{"formula": "HfO₂/Si(001)", "case": "O atom (bonded to 3 Hf at 2.02 to 2.08 Å; 2.7 Å from the defect's centre; 3.5 Å into the amorphous HfO2 from the interface) at an O vacancy (charge +2; 5.3 Å into the amorphous HfO2 from the interface) in a stack", "xc": "PBEsol ΔSCF on HSE06 geometries", "remark": "atoms' shifts narrowly missed their lab check; one small model of the interface; includes a wider rearrangement of the stack; atoms move off their sites; the defect has rebonded away from its first site", "core-hole screening part of the oxygen 1s XPS peak shift from the mean position inside the defect-free amorphous HfO₂ layer [eV]": 0.04}
{"formula": "TaTiN₂", "sg": "No. 141", "case": "substitutional Ga impurity at the Ta site, ordered phase of the alloy", "xc": "RPBE on r2SCAN geometries", "remark": "not checked against measurements", "dissolution energy of Ga with elemental bulk Ga and Ta as reference states [eV]": 2.49}